Simulation summary

Nb₄AlC₃ MAX phase, O_C defect (site 1 of 2), 16.7% O | AM05 | density of states within about 0.4 eV of the Fermi energy: 0.396 states/eV per atom
CaAuZn₃ (C2/c, no. 15), neutral V_Au defect, 30-atom cell | r²SCAN | density of states within about 0.4 eV of the Fermi energy: 0.429 states/eV per atom
Ir8Pt (I4/mmm) | SG4 | density of states within about 0.4 eV of the Fermi energy: 1.028 states/eV per atom
Ta8NiB6 (C2/m), far pair | r²SCAN | density of states within about 0.4 eV of the Fermi energy: 0.393 states/eV per atom | pair association energy (negative favors association): -0.339 eV